Compound & Symmetry & System & Theory & Remark & Result \\
\hline
Si–Si bond cleavage in the silicon cluster model SiF$_{3}$-SiH$_{3}$ by HF$_{2}$⁻ in the presence of NH$_{4}$⁺ in aqueous solution & - & associative reaction path, 1 M etchant as a preformed complex, 3 added explicit waters & DLPNO-CCSD(T)/CBS//B3LYP-D4 plus ωB97M-V/SMD solvation & this method missed its lab check; the change with temperature is unreliable & base-10 logarithm of the per-bond Eyring rate in s⁻¹ at 80 °C and a pre-associated etchant concentration of 1 mol L⁻¹ 2.0 \\
a-In-Zn-O (cation ratio In:Zn = 2:1) & - & In atom (bonded to 4 O at 2.03 to 2.15 Å), quenched sample no. 8, free of defects & HSE06 on r2SCAN geometries & such values missed their lab check, which had only other elements; a learned potential made the glass & QCC C_Q for In-115 -352 MHz \\
amorphous In-Ga-Zn oxide (In:Ga:Zn = 1:4:1) & - & O atom (bonded to 1 In and 3 Ga; 2.92 Å from the defect) at an O vacancy holding two H (charge +2; as one H on metal and a hydroxyl; the missing O was bonded to 1 In, 1 Ga and 1 Zn; nearest metals Ga at 2.0 Å, In at 2.2 Å, Zn at 2.2 Å, Ga at 3.2 Å and Ga at 3.8 Å) & r2SCAN & not checked against measurements; a learned potential made the glass; without the cell's charged background, about 0.2 eV higher per unit of positive charge; with the core hole its sign may differ & O 1s binding energy shift in the initial-state approximation, relative to the O mean in the pristine film 0.23 eV; O 1s BE shift (initial state only, same atom, defective minus pristine) 0.04 eV \\
bare monoclinic ZrO2(-111) & - & reacted SiMe2Cl2 (split into C2H6ClSi (on O and Zr) and Cl (on Zr)), coverage 0.75 per nm² & r2SCAN on r2SCAN+rVV10 geometries & other products may be lower & vacuum-level shift upon adsorption (vs. the adsorbate-free surface) -0.20 eV \\
Pmc2₁ MgZnO$_{2}$ with an Cl-for-O substitution level of 1.56% (6.6×10²⁰ cm⁻³) & - & ordered alloy, periodic array of neutral dopants, site beside 2 Mg and 2 Zn, at the undoped r2SCAN lattice, site symmetry m, no spin-orbit coupling & TASK on r2SCAN geometries & the same calculation in HSE06 missed its lab check; another form is close in energy, and other methods may prefer it & ε$_{F}$ − ε$_{v}$ 4.433 eV; optical band gap widening 0.660 eV; conduction-electron optical mass m$_{opt}$ 0.462 m_e; unscreened plasma energy ħω_p 1.41 eV \\
amorphous InGaZnO_x (In/Ga/Zn molar ratio 3/1/1) & - & O atom (bonded to 2 In, 1 Ga and 1 Zn at 1.80 to 2.23 Å), quenched sample no. 7, free of defects & HSE06 on r2SCAN geometries & such values missed their lab check; a learned potential made the glass & ¹⁷O quadrupolar coupling constant C_Q -3.62 MHz \\
monoclinic hafnium oxide & - & La-for-Hf substitution neighboring a F-for-O substitution, charge 0, on the O site with 3 Hf at 2.04 to 2.14 Å, atom: F with 2 Hf at 2.17 Å, 1 La at 2.46 Å and 6 O at 2.62 to 2.75 Å, part of the defect & r2SCAN & - & QTAIM atomic charge of F in the ground state -0.79 e \\
Si$_{0.5}$Ge$_{0.5}$(001) channel strained to Si with HfO$_{2}$/SiO$_{2}$ as gate dielectric & - & O atom (bonded to 4 Hf at 2.11 to 2.33 Å; 1.9 Å into the amorphous HfO2 from the SiO2/HfO2 interface nearest the channel's upper face) in a stack & PBEsol ΔSCF on HSE06 geometries & atoms' shifts narrowly missed their lab check; one small model of the interface; the alloy is an ordered stand-in; a final state kept from drawing electrons into an empty level; includes this model's interface dipole & ΔBE(O 1s) vs. the interior mean of the a-SiO$_{2}$ on the channel's top surface -1.20 eV; initial-state part of ΔE$_{B}$(O 1s) w.r.t. the mean E$_{B}$ of interior sites in the amorphous SiO$_{2}$ atop the channel 0.05 eV; O 1s BE shift due to final-state effects, relative to the average line inside the amorphous SiO$_{2}$ layer on the upper side of the channel -1.25 eV \\
the gas-phase ligand exchange Hf(N(CH3)2)3Cp + BH3 → HfH(N(CH3)2)2Cp + BH2N(CH3)2 & - & - & r2SCAN-D4//ωB97X-D3(BJ) & not checked against measurements & Δ$_{r}$H(298 K) -82.4 kJ/mol \\
diamond cubic Si & Fd-3m & S on Si's site next to Te on Si's site, charge +2, C3v symmetry, atom: the defect's S, with 3 Si as neighbours & r2SCAN & - & ω$_{E}$ (stiffest axis, all other atoms clamped) 310 1/cm; middle principal Einstein frequency of the atom with the rest of the lattice held fixed 307 1/cm; single-atom vibrational frequency in the softest direction with all other atoms frozen 160 1/cm; highest single-atom vibrational wavenumber in a 64-site cell with one k-point and all other atoms frozen 316 1/cm \\
clean Ge(100)-p(2×2) with buckled dimers & - & N atom (bonded to 2 N) of intact adsorbed benzotriazole, coverage = 0.78/nm2 & r2SCAN ΔSCF on r2SCAN+rVV10 geometries & not checked against measurements & initial-state part of the N 1s shift (relative to N bonded to 2 N in gaseous benzotriazole) 1.88 eV \\
near-interface V_Ga, fully strained (pseudomorphic) Al$_{0.25}$Ga$_{0.75}$N on GaN(0001) & - & GaN side of interface 1, the Ga-face (0001) of GaN facing Al$_{0.25}$Ga$_{0.75}$N, 1.0 Å in, 4 N neighbours & HISS & one site in one model; the defect moves or rebonds away from this site; a broken-symmetry spin state; the same calculation in HSE06 missed its lab check & U_eff (q = +2) -1.15 eV; U_eff (q = +1) 1.08 eV \\